Task: estimate the r2SCAN+rVV10 result for the reaction C2H4(g) → C2H4* (addition to dangling bonds; one C atom bonds to the bare site) at a bare Si atom on 4H-SiC(11-20) with H on all other sites (neighbouring C atom carrying H, lateral cell area 1.07 nm²).
Answer: new C-Si bond length in the product 1.93 Å